DFT results

Crystal	Case	Functional	Remark	Result
perovskite compound PbTiO3	(001) film at +1% biaxial strain, space group Amm2, pseudocubic axes a ≤ b, single domain at 0 K and fixed strain	LDA	the same calculation in r2SCAN+rVV10 missed its lab check; the cell is polar, so this may be a frozen ferroelectric's response	mean static relative permittivity 256; out-of-plane static dielectric constant 265; ε_a(0) 252; static κ along the b axis 252; c-axis static dielectric constant 265
rutile TiO2	(101) film clamped to the lattice of WO2, space group P1, the ideal rutile cell's axes, single domain at 0 K and fixed strain	LDA	the same calculation in r2SCAN+rVV10 missed its lab check; undoped rutile TiO2 comes out much too soft	mean static relative permittivity 117; out-of-plane static dielectric constant 111; ε_a(0) 81.5; static κ along the b axis 93.0; c-axis static dielectric constant 176
anatase TiO2 with 2 Al for Ti and 1 O vacancy in 12 formula units	one quasi-random cell, stress-free, space group P1, the ideal anatase cell's axes a ≤ b, single domain at 0 K and fixed strain	PBEsol	the same calculation in r2SCAN+rVV10 missed its lab check	mean static relative permittivity 33.1; ε_a(0) 32.8; static κ along the b axis 44.8; c-axis static dielectric constant 21.6
anatase TiO2:Hf (1 Hf_Ti per 16 f.u.)	stress-free, space group P-4m2, the ideal anatase cell's axes a ≤ b, single domain at 0 K and fixed strain	PBEsol	the same calculation in r2SCAN+rVV10 missed its lab check	mean static relative permittivity 55.9; ε_a(0) 69.7; static κ along the b axis 69.7; c-axis static dielectric constant 28.1
Ce-doped polar orthorhombic (Pca2_1) ZrO2 with Ce on 6.25% of cation sites, the dopants filling adjacent cation planes normal to the polar phase's c axis in turn	stress-free, Zr30Ce2O64 cell	r2SCAN+rVV10	-	mean static dielectric constant at fixed strain 26.6; ε_aa(0) at fixed strain, a being the long axis 22.4; low-frequency dielectric constant along [010], clamped cell 27.9; static dielectric tensor component ε_33 at fixed strain, with 3 along the polar axis c 29.5
monoclinic (P21/c) ZrO2 with Sc on 12.5% of the cation sites and Nb on 12.5% of the cation sites	stress-free, one quasi-random Zr24Sc4Nb4O64 cell	r²SCAN	-	mean static dielectric constant at fixed strain 21.4; lowest principal static κ at fixed strain 17.2; intermediate principal static dielectric constant (strain-clamped) 22.5; largest principal static relative permittivity ε^S 24.5
Pca2_1 HfO2:(La,Al) with 6.25% La and 6.25% Al on the cation sublattice and 3.12% charge-compensating V_O on the O sublattice	stress-free, one quasi-random Hf28La2Al2O62 cell	HSE06	the polar phase is strongly distorted	mean static dielectric constant at fixed strain 24.5; ε_aa(0) at fixed strain, a being the long axis 19.0; low-frequency dielectric constant along [010], clamped cell 24.7; static dielectric tensor component ε_33 at fixed strain, with 3 along the polar axis c 29.7
P21/c phase of HfO2	clamped to the polar phase's (101) plane at -3% biaxial strain, in its own lowest orientation	r²SCAN	not checked against measurements; the monoclinic phase is strongly distorted	mean static dielectric constant at fixed strain 25.3; static permittivity normal to the film (at fixed strain, with its long axis at about 45° to the film's normal, its twofold axis in the film's plane and the normal within its acute angle) 19.6; mean high-frequency relative permittivity 4.54; lowest principal static κ at fixed strain 15.8; intermediate principal static dielectric constant (strain-clamped) 21.3; largest principal static relative permittivity ε^S 39.0
RP Sr5Ti4O13	(001) film at +0.5% biaxial strain, space group Cc, the ideal Ruddlesden-Popper cell's axes a ≤ b, single domain at 0 K and fixed strain	PBEsol	the same calculation in r2SCAN+rVV10 missed its lab check; functionals disagree on whether it's polar; the cell is polar, so this may be a frozen ferroelectric's response	mean static relative permittivity 235; out-of-plane static dielectric constant 47.1; ε_a(0) 329; static κ along the b axis 329; c-axis static dielectric constant 47.1
Al-doped rutile TiO2 with 2 Al replacing Ti and 1 O vacancy per 8 formula units	lowest arrangement found, (110) film at -1% biaxial strain, space group Cm, the ideal rutile cell's axes a ≤ b, single domain at 0 K and fixed strain	PBEsol	the same calculation in r2SCAN+rVV10 missed its lab check; the cell is polar, so this may be a frozen ferroelectric's response; undoped rutile TiO2 comes out much too soft	mean static relative permittivity 33.6; out-of-plane static dielectric constant 25.7; ε_a(0) 24.9; static κ along the b axis 24.9; c-axis static dielectric constant 51.0
P21/c monoclinic phase of Hf0.5Zr0.5O2 with Zn dopants at 6.25% of cation sites and charge-neutralizing O vacancies at 3.12% of sites	stress-free, one quasi-random Hf15Zr15Zn2O62 cell	LDA	-	mean static dielectric constant at fixed strain 18.0; lowest principal static κ at fixed strain 15.2; intermediate principal static dielectric constant (strain-clamped) 18.8; largest principal static relative permittivity ε^S 19.9
polar orthorhombic (Pca21) ZrO2 with Y on 6.25% of the cation sites, Ce on 3.12% of the cation sites and compensating vacancies on 1.56% of the O sites	stress-free, one quasi-random Zr29Y2CeO63 cell	HSE06	-	mean static dielectric constant at fixed strain 25.8; ε_aa(0) at fixed strain, a being the long axis 21.5; low-frequency dielectric constant along [010], clamped cell 26.9; static dielectric tensor component ε_33 at fixed strain, with 3 along the polar axis c 28.9
(Y, Nb) co-doped monoclinic Hf0.5Zr0.5O2 (P21/c) with 12.5% Y and 12.5% Nb on the cation sites	stress-free, one quasi-random Hf12Zr12Y4Nb4O64 cell	r2SCAN+rVV10	-	mean static dielectric constant at fixed strain 20.2; lowest principal static κ at fixed strain 16.2; intermediate principal static dielectric constant (strain-clamped) 21.3; largest principal static relative permittivity ε^S 23.2
RP Sr2TiO4	(001) film at +1% biaxial strain, space group I4/mmm, the ideal Ruddlesden-Popper cell's axes a ≤ b, single domain at 0 K and fixed strain	PBEsol	the same calculation in r2SCAN+rVV10 missed its lab check	mean static relative permittivity 136; out-of-plane static dielectric constant 18.8; ε_a(0) 194; static κ along the b axis 194; c-axis static dielectric constant 18.8
polar orthorhombic (Pca21) ZrO2	(111) film at -2% biaxial strain	PBEsol	not checked against measurements	mean static dielectric constant at fixed strain 25.0; low-frequency dielectric constant along the growth direction at constant strain 26.3; mean high-frequency relative permittivity 5.53; ε_aa(0) at fixed strain, a being the long axis 21.5; low-frequency dielectric constant along [010], clamped cell 26.8; static dielectric tensor component ε_33 at fixed strain, with 3 along the polar axis c 26.7
Gd,Ce-codoped t-ZrO2 (P42/nmc) with 12.5% Gd and 6.25% Ce on the cation sublattice and 3.12% of O sites vacant for charge compensation	stress-free, one quasi-random Zr26Gd4Ce2O62 cell	r²SCAN	the same calculation in r2SCAN+rVV10 missed its lab check; the tetragonal cell is distorted, and is tetragonal only on average	mean static dielectric constant at fixed strain 31.3; lowest principal static κ at fixed strain 25.6; intermediate principal static dielectric constant (strain-clamped) 29.7; largest principal static relative permittivity ε^S 38.6
lead- and fluorine-doped TiO2 anatase (1 Pb in place of titanium and 2 F in place of oxygen in 8 formula units)	lowest arrangement found, stress-free, space group P-42m, the ideal anatase cell's axes a ≤ b, single domain at 0 K and fixed strain	PBEsol	the same calculation in r2SCAN+rVV10 missed its lab check	mean static relative permittivity 43.3; ε_a(0) 51.4; static κ along the b axis 51.4; c-axis static dielectric constant 27.0
P42/nmc tetragonal HfO2, Al on 12.5% of cation sites, compensating O vacancies on 3.12% of O sites	clamped to the polar phase's (111) plane at -2% biaxial strain, in its own lowest orientation, one quasi-random Hf28Al4O62 cell	PBEsol	the same calculation in r2SCAN+rVV10 missed its lab check; the tetragonal cell is distorted, and is tetragonal only on average	mean static dielectric constant at fixed strain 24.6; clamped static out-of-plane κ for a fourfold axis about 55° to the film normal 25.9; lowest principal static κ at fixed strain 18.8; intermediate principal static dielectric constant (strain-clamped) 26.3; largest principal static relative permittivity ε^S 28.8
rutile-type TiO2 with 1 Ga on the Ti sublattice and 1 Cl on the O sublattice per 8-formula-unit cell	lowest arrangement found, stress-free, space group Cm, the ideal rutile cell's axes a ≤ b, single domain at 0 K and fixed strain	r2SCAN+rVV10 with PBEsol's Born charges and ε∞	this method missed its lab check; the cell is polar, so this may be a frozen ferroelectric's response; undoped rutile TiO2 comes out much too soft	mean static relative permittivity 74.5; ε_a(0) 71.1; static κ along the b axis 71.1; c-axis static dielectric constant 81.3
rutile cell of 8 TiO2 formula units in which 1 Al and 1 Ta occupy Ti sites	lowest arrangement found, (101) film clamped to the lattice of IrO2, space group P1, the ideal rutile cell's axes, single domain at 0 K and fixed strain	r2SCAN+rVV10 with PBEsol's Born charges and ε∞	this method missed its lab check; for one orientation of the dopants; undoped rutile TiO2 comes out much too soft	mean static relative permittivity 105; out-of-plane static dielectric constant 106; ε_a(0) 126; static κ along the b axis 99.7; c-axis static dielectric constant 87.6
anatase polymorph of TiO2 with 1 Ca and 2 Ta incorporated substitutionally at Ti sites for every 8 formula units	lowest arrangement found, stress-free, space group P1, the ideal anatase cell's axes a ≤ b, single domain at 0 K and fixed strain	r2SCAN+rVV10 with PBEsol's Born charges and ε∞	this method missed its lab check; the cell is polar, so this may be a frozen ferroelectric's response	mean static relative permittivity 37.0; ε_a(0) 37.5; static κ along the b axis 51.5; c-axis static dielectric constant 22.1
polar o-Hf0.5Zr0.5O2 with 12.5% of the cations replaced by Y and 3.12% of the O sites left vacant as compensation	stress-free, one quasi-random Hf14Zr14Y4O62 cell	HSE06	-	mean static dielectric constant at fixed strain 24.2; ε_aa(0) at fixed strain, a being the long axis 20.1; low-frequency dielectric constant along [010], clamped cell 23.9; static dielectric tensor component ε_33 at fixed strain, with 3 along the polar axis c 28.4
monoclinic (P21/c) ZrO2 with La on 12.5% of the cation sites and compensating vacancies on 3.12% of the O sites, with the dopants filling adjacent cation planes in turn, normal to the polar phase's a axis	stress-free, Zr28La4O62 cell	HSE06	-	mean static dielectric constant at fixed strain 21.1; lowest principal static κ at fixed strain 17.7; intermediate principal static dielectric constant (strain-clamped) 22.0; largest principal static relative permittivity ε^S 23.8
Al/Ta co-doped tetragonal ZrO2 (P42/nmc) with 6.25% Al and 6.25% Ta on the cation sites	clamped to the polar phase's (001) plane at -2% biaxial strain, in its own lowest orientation, one quasi-random Zr28Al2Ta2O64 cell	r2SCAN+rVV10	this method missed its lab check; the tetragonal cell is distorted, and is tetragonal only on average	mean static dielectric constant at fixed strain 36.2; out-of-plane static dielectric constant (constant strain, c axis in plane) 48.9; lowest principal static κ at fixed strain 18.7; intermediate principal static dielectric constant (strain-clamped) 40.0; largest principal static relative permittivity ε^S 49.8